Computed values

Ti4SiN2(130) (space group Cmcm) was studied in r²SCAN, where its surface formation energy equals 1.69 J/m^2.
the Sc-Zr-Pb compound ScZrPb (space group P4/nmm) was studied in r²SCAN, where its bulk modulus B_0 equals 80 GPa.